{"formula": "CrMoWTa", "sg": "#216", "xc": "r2SCAN meta-GGA", "mean atoms-in-molecules (AIM) charge on Ta [e]": 0.65, "mean atoms-in-molecules (AIM) charge on W [e]": -0.38, "mean atoms-in-molecules (AIM) charge on Mo [e]": -0.37, "mean atoms-in-molecules (AIM) charge on Cr [e]": 0.11}
{"formula": "Ir3Rh3V2", "sg": "#47", "xc": "r2SCAN meta-GGA", "free-carrier plasma energy without interband screening [eV]": 5.43, "minimum Drude plasma frequency over polarization directions [eV]": 5.36, "plasmonic figure of merit −ε′/ε″ at 633 nm": 0.03, "solar absorptance of an opaque sample [%]": 29, "luminous transmittance of a 10 nm thick film [%]": 5, "width of the energy range where the principal components of Re ε differ in sign [eV]": 0.00}
{"formula": "ZnPd3Y2Si4", "sg": "#115", "xc": "r2SCAN meta-GGA", "bulk modulus B [GPa]": 132}
{"formula": "ZnZr2P", "sg": "#38", "xc": "r2SCAN meta-GGA", "imaginary part of the interband dielectric function at 3 eV": 14, "imaginary part of the interband dielectric function at 5 eV": 9.8}
{"formula": "CsK2CrO4", "sg": "I-42m", "xc": "r2SCAN+U", "ΘCW [K]": -0.48}
{"formula": "CoCaTeO6", "sg": "#9", "xc": "r2SCAN+U", "hole mass 2° off [10−1] [m_0]": 4.7, "hole effective mass mh* at 28° from the (100) normal [m_0]": 5.7, "b-axis hole effective mass [m_0]": 8.2}
{"formula": "Ac2Ca3Sb3O14", "sg": "#12", "xc": "r2SCAN meta-GGA", "number of electrons in occupied 6d states per Ac atom": 1.1, "band center ε_6d − EF of occupied Ac states [eV]": -2.15, "number of electrons in occupied 5f states per Ac atom": 0.5, "band center ε_5f − EF of occupied Ac states [eV]": -1.62, "number of electrons in occupied 5s states per Sb atom": 0.7, "band center ε_5s − EF of occupied Sb states [eV]": -7.61}
{"formula": "Cd2Ge3O8", "sg": "#12", "xc": "r2SCAN meta-GGA", "single-crystal elastic constant C11 [GPa]": 248, "single-crystal elastic constant C12 [GPa]": 80.1, "single-crystal elastic constant C13 [GPa]": 126, "single-crystal elastic constant C22 [GPa]": 299, "single-crystal elastic constant C23 [GPa]": 136, "single-crystal elastic constant C33 [GPa]": 275}
{"formula": "InPt2Y", "sg": "#194", "xc": "r2SCAN meta-GGA", "imaginary part of the interband dielectric function at 3 eV": 10, "imaginary part of the interband dielectric function at 5 eV": 9.1}
{"formula": "Ba2Fe3O8", "sg": "P-1", "xc": "r2SCAN+U", "mean atomic volume [Å³/atom]": 14}
{"formula": "UH8C14O6", "sg": "C2/m", "xc": "r2SCAN+rVV10", "average Bader volume of U [Å3]": 15.4, "average Bader volume of H [Å3]": 6.1, "average Bader volume of C [Å3]": 10.0, "average Bader volume of O [Å3]": 17.0}
{"formula": "Ni2La3Si7", "sg": "#65", "xc": "r2SCAN meta-GGA", "Drude plasma energy ħΩ_p [eV]": 3.45, "square root of the mean-square Fermi velocity [×10⁵ m/s]": 5.36, "ρ0 × λ [×10⁻¹⁶ Ω m²]": 24.0, "minimum plasma frequency [eV]": 2.17, "maximum plasma frequency [eV]": 4.35, "ρλ along the most favorable axis [×10⁻¹⁶ Ω m²]": 16.0}
{"formula": "V4GeC2P", "sg": "#187", "xc": "r2SCAN meta-GGA", "imaginary part of the interband dielectric function at 0.5 eV": 48, "imaginary part of the interband dielectric function at 0.75 eV": 29, "imaginary part of the interband dielectric function at 1 eV": 35, "imaginary part of the interband dielectric function at 1.25 eV": 37, "imaginary part of the interband dielectric function at 1.5 eV": 30, "imaginary part of the interband dielectric function at 2 eV": 17}
{"formula": "Sn6Nb6Sr", "sg": "#191", "xc": "r2SCAN meta-GGA", "DOS at the Fermi level [per eV per atom]": 0.45}
{"formula": "Ni9SbAs2", "sg": "P4/mmm", "xc": "r2SCAN meta-GGA", "DOS at the Fermi level [per eV per atom]": 0.82}
{"formula": "CaZnSi", "sg": "P63/mmc", "xc": "r2SCAN meta-GGA", "L* value": 77, "CIELAB a* (+ red, − green)": -8, "colour coordinate b*": 16, "CIELAB chroma C*": 17}
{"formula": "Np2AcCs3O9", "sg": "#164", "xc": "r2SCAN+U", "number of electrons in occupied 5p states per Cs atom": 5.9, "Cs 5p-band center vs. VBM (occupied states) [eV]": -6.42, "number of electrons in occupied 6d states per Ac atom": 1.1, "Ac 6d-band center vs. VBM (occupied states) [eV]": -2.77, "number of electrons in occupied 5f states per Ac atom": 0.5, "Ac 5f-band center vs. VBM (occupied states) [eV]": -2.14}
{"formula": "NiWSrP2", "sg": "#119", "xc": "r2SCAN meta-GGA", "mean atoms-in-molecules (AIM) charge on Sr [e]": 1.44, "mean atoms-in-molecules (AIM) charge on W [e]": 0.79, "mean atoms-in-molecules (AIM) charge on Ni [e]": 0.01, "mean atoms-in-molecules (AIM) charge on P [e]": -1.12}
{"formula": "Al3Mg4", "sg": "#176", "xc": "r2SCAN meta-GGA", "minimum Mg–Al interatomic distance [angstrom]": 2.89}
{"formula": "Ti2V5Mo2", "sg": "C2/m", "xc": "r2SCAN meta-GGA", "formation energy [eV per atom]": 0.0}
{"formula": "ScCoAgCl6", "sg": "#163", "xc": "HSE06 hybrid DFT", "maximum magnitude of the atomic-sphere moment μ(Co) [μ_B]": 2.69}
{"formula": "ScDySb", "sg": "#129", "xc": "r2SCAN+rVV10", "minimum Sc–Sb interatomic distance [angstrom]": 3.05, "dNN(Sc–Sc) [angstrom]": 3.05, "minimum Dy–Sb interatomic distance [angstrom]": 3.12}
{"formula": "Au2CuF12", "sg": "#15", "xc": "r2SCAN shifted to the HSE06 gap", "n(0)": 1.86, "ion-clamped dielectric constant": 3.47, "refractive index n (λ = 589 nm)": 1.93, "long-wavelength Δn": 0.069, "refractive-index anisotropy at 589 nm": 0.089, "Abbe number Vd": 17}
{"formula": "Ru2TmGe2", "sg": "#139", "xc": "r2SCAN meta-GGA", "Tm 5d partial density of states at the Fermi level per eV per Tm atom": 0.47, "Ru 4d partial density of states at the Fermi level per eV per Ru atom": 0.58, "Ge 4s partial density of states at the Fermi level per eV per Ge atom": 0.031, "Ge 4p partial density of states at the Fermi level per eV per Ge atom": 0.15}
{"formula": "SeI2", "sg": "Fd-3m", "xc": "r2SCAN+rVV10 shifted to the HSE06 gap", "direct contribution to the absorption coefficient at 589 nm [per μm]": 23, "theoretical maximum power conversion efficiency of a 0.5 μm thick solar cell from direct absorption [%]": 4.0}
{"formula": "SnMnCl4", "sg": "#31", "xc": "r2SCAN+U+rVV10 shifted to the HSE06 gap", "n(0)": 1.99, "ion-clamped dielectric constant": 3.96, "refractive index n (λ = 589 nm)": 2.06, "long-wavelength Δn": 0.075, "refractive-index anisotropy at 589 nm": 0.078, "Abbe number Vd": 21}
{"formula": "SnInPtCa", "sg": "#38", "xc": "r2SCAN meta-GGA", "N(EF) including spin-orbit coupling [per eV per atom]": 0.31}
{"formula": "C11H10N4", "sg": "P-1", "xc": "r2SCAN+rVV10", "minimum C–H interatomic distance [angstrom]": 1.08, "minimum C–N interatomic distance [angstrom]": 1.32, "dNN(C–C) [angstrom]": 1.38}
{"formula": "CeCuAsH", "sg": "P-3m1", "xc": "r2SCAN meta-GGA", "reflectance at 450 nm [%]": 45, "reflectance at 550 nm [%]": 46, "reflectance at 633 nm [%]": 47, "reflectance at 650 nm [%]": 47}
{"formula": "RhPSe", "sg": "#14", "xc": "r2SCAN meta-GGA", "calculated energy band gap [eV]": 0.5}
{"formula": "ordered SrCu2As0.5P1.5", "sg": "#115", "xc": "r2SCAN meta-GGA", "mean atomic volume [Å³/atom]": 17}
{"formula": "CsAuSe", "sg": "Cmcm", "xc": "r2SCAN+rVV10", "calculated direct gap Eg,dir with spin-orbit coupling included [eV]": 2.20}